{"formula": "BaSrO2", "sg": "P-6m2", "xc": "r²SCAN", "length of lattice vector a [Å]": 3.667, "lattice parameter c [Å]": 6.433, "ρ [g/cm3]": 5.696, "average distance from each atom to its closest neighbor [Å]": 2.637, "mean Sr–neighbor distance (6 nearest neighbors) [Å]": 2.614}
{"formula": "Ga₃In₄P₇", "sg": "R3m", "xc": "r²SCAN", "length of lattice vector a [Å]": 4.037, "lattice parameter c [Å]": 69.55}
{"formula": "Sc₅CN₄(1 1 0)", "sg": "I4/m", "case": "t_film = 10.1 Å", "xc": "HISS", "remark": "doubtful", "E_vac − E_F [eV]": 4.26}
{"formula": "ordered BaMo₀.₅W₀.₅O₃", "sg": "Fm3̄m", "xc": "WC", "remark": "doubtful: it includes the strain energy of another functional's geometry", "energy relative to the composition-weighted average of BaMoO₃ and BaWO₃ in their Pm3̄m forms [meV atom⁻¹]": -6.459}